Within DD-r²SCAN, the Lu–S complex (LuHf–SO) in monoclinic HfO2 (P21/c, #14) (in its lowest form at each charge) (remark: not checked against measurements) is found to have a charge-state +1 relaxation volume, Fermi level pinned to the valence band edge of 15.6 Å³, a V_rel (q = +1, EF = CBM) of 16.9 Å³, a ∂E^f/∂ε_biax, (001) plane, tensile ε > 0, q = +1, EF = VBM of -270 meV/% and a dE^f/dε under [100] uniaxial tension, charge state +1, EF = EV of -167 meV/%.